Q: What does PBE0-D3(BJ)//ωB97X-D3(BJ) give for gaseous SOF4 (name: thionyl tetrafluoride) (remark: not checked against measurements)?
A: The vertical ionization energy is 13.12 eV, the adiabatic ionization energy is 12.03 eV and the anion vertical detachment energy is 4.54 eV.

Q: What does ωB97X-D3(BJ) give for gaseous InCpCl2⁻ (doublet, rearranged, anion of: dichloro(cyclopentadienyl)indium)?
A: The shortest In-C distance is 2.315 Å and the shortest In-Cl distance is 2.450 Å.